Compound & Case & Method & Remark & Quadrupole coupling C_Q of ¹⁷O [MHz] \\
\hline
amorphous InGaZnO4 & O atom (bonded to 3 In; 2.46 Å from the defect) at an O vacancy (charge +2; the missing O was bonded to 3 In and 1 Ga; nearest metals In at 2.1 Å, Ga at 2.3 Å, In at 2.5 Å, In at 3.0 Å and Ga at 3.3 Å) & LAK on r2SCAN geometries & such values missed their lab check; a learned potential made the glass; includes a lasting rearrangement of the glass & 6.06 \\